Calculated properties

* PdSbSe (P2$_1$3, cubic): phonons alone in PBEsol, at 300 K 300 K mean free path of conduction electrons 7.8 nm
* BaNi$_2$As$_2$O$_8$ (R$\bar{3}$, rhombohedral), temperature: 300, mass of: Ba, mass: 39.1: Boltzmann equation in r2SCAN+U, with Ba's mass set to 39.1 (remark: without scattering by spins) average lattice thermal conductivity at 300 K (BTE, r2SCAN+U) with the atomic mass of one element changed 4.57 W/(m K), κ$_L$ along the highest-κ$_L$ direction with one element's mass modified (BTE, r²SCAN+U, 300 K) 5.77 W/(m K), lowest directional κ$_L$ at 300 K (r2SCAN+U, phonon BTE, one element's mass altered) 2.17 W/(m K), κ$_L$,max/κ$_L$,min at 300 K with the mass of one element modified (r²SCAN+U, BTE) 2.66, average isotopically pure lattice thermal conductivity at 300 K (BTE, r2SCAN+U, atomic mass of one element modified) 4.59 W/(m K), r²SCAN+U phonon BTE thermal conductivity in the a direction at 300 K with a modified mass for one atomic species 5.77 W/(m K)
* Ni$_3$Mg$_2$O$_5$ (Immm, orthorhombic): Boltzmann equation in r2SCAN+U (remark: without scattering by spins) κ$_{lat}$ anisotropy ratio (max/min) at 300 K from BTE calculations using r2SCAN with a Hubbard U correction 1.38, r2SCAN+U BTE phonon thermal conductivity κ$_{ph}$ in the direction of poorest heat conduction at 300 K 23.24 W/(m K), orientation-averaged phonon thermal conductivity at T = 300 K from r²SCAN+U Boltzmann transport calculations 27.90 W/(m K)
* Al$_2$Cu$_2$Te$_3$Se (C2, monoclinic): r2SCAN+rVV10 calculated electronic band gap 1.41 eV
* Al$_4$ZrC$_4$ (P$\bar{3}$m1, trigonal): phonons alone in PBEsol, at 300 K 300 K mean free path of conduction electrons 9.0 nm
* Bi$_2$BaCs (Pmmm, orthorhombic): DFT (r2SCAN) ρ 6.29 g/cc, energy above the convex hull of competing phases 20 meV atom⁻¹, cohesive energy E$_c$ 2.61 eV atom⁻¹, total density of states (TDOS) at E$_F$ 0.36 per eV per atom
* In$_{11}$S$_{16}$ (P$\bar{4}$m2, tetragonal), (1 1 0) facet: r2SCAN+rVV10 surface energy per unit area 0.37 J/m^2
* Ti3SnO8 (P2): r2SCAN+rVV10 ρ 5.11 g/cc, energy above the convex hull of competing phases 16 meV atom⁻¹, cohesive energy E$_c$ 6.42 eV atom⁻¹
* chalcopyrite lithium gallium telluride (I$\bar{4}$2d, tetragonal): Boltzmann equation in r2SCAN wave-like tunneling fraction of the lattice thermal conductivity at 300 K from the Boltzmann transport equation with r2SCAN 1.29 %, ratio of maximum to minimum directional lattice thermal conductivity at 300 K from the Boltzmann transport equation with the r2SCAN functional 1.41, worst-direction phonon thermal conductivity k$_{ph}$ at 300 K (Boltzmann transport, r2SCAN) 5.77 W/(m K), mean relative phonon linewidth at 300 K (BTE, r2SCAN) 1.06 %, Tr(κ$_L$)/3 (r2SCAN, T = 300 K) 6.56 W/(m K)
* Ta$_2$Cr$_2$O$_{11}$ (R$\bar{3}$m, rhombohedral), gap: G0W0, wavelength: 193, thickness: 500: r2SCAN with independent particles and G0W0's gap, where absorption reaches 1 per μm E(α = 1 μm⁻¹) 3.77 eV
* Cd$_2$HgMgTe$_4$ (I$\bar{4}$2m, tetragonal), (1 0 2) facet: r2SCAN+rVV10 surface energy per unit area 0.37 J/m^2
* Bi$_3$Ba$_5$O (I4/mcm, tetragonal), (1 0 1) facet: DFT (r2SCAN) surface energy per unit area 0.47 J/m^2
* SnTlY (I4$_1$/amd, tetragonal): G0W0 from r2SCAN G0W0 quasiparticle lifetime of electrons 2 eV above the Fermi level 9.8 fs, λ$_{IMFP}$ of electrons at an energy of 2 eV (G0W0) 4.3 nm, λ$_{IMFP}$ of electrons at an energy of 5 eV (G0W0) 0.8 nm, inelastic lifetime τ of 2 eV holes in the G0W0 approximation 8.4 fs, hole λ$_{inel}$ (2 eV, G₀W₀) 3.9 nm
* nickel aluminate (Imma, orthorhombic): r2SCAN+U volume per atom 9.5 Å³/atom
* Pt$_5$Cr$_3$ (Cmmm, orthorhombic): DFT (r2SCAN) bulk modulus B 214 GPa
* orthorhombic calcium metagermanate perovskite: hybrid DFT (HSE06) calculated electronic band gap 3.85 eV